First-principles data

Si hopping along O-Si⁴⁺-O at a Si(001)/SiO2 interface, model A (around 18: Si-O-Si 144° and 154°) by PET-MAD (a learned potential) -> defect formation energy relative to the atom in c-Si 3.08 eV, migration energy barrier 1.85 eV